Calculated properties

monoclinic Al3 Sb1 Se1 Te2 (space group Pc, no. 7), $\mathrm{Mg_{Al}}$ defect by r2SCAN+rVV10, against HSE06's band edges → Mg acceptor binding energy measured from the VBM 0.56 eV, deepest defect level measured from the nearest band edge 0.56 eV
monoclinic Al1 Be2 Sb1 Te2 (space group Cc, no. 9), $\mathrm{Mg_{Al}}$ defect by a hydrogen-like model (on r2SCAN+rVV10's band mass) (remark: a hydrogen-like estimate) → Mg acceptor binding energy measured from the VBM 0.05 eV, deepest defect level measured from the nearest band edge 0.05 eV